Task: estimate the PBEsol result for NiAl [Pm-3m] (in tension along [210], other stresses relaxed) (remark: the same calculation in r2SCAN missed its lab check; in r2SCAN an instability sets in before the peak).
Answer: ideal tensile strength (first peak of the true stress) 24.5 GPa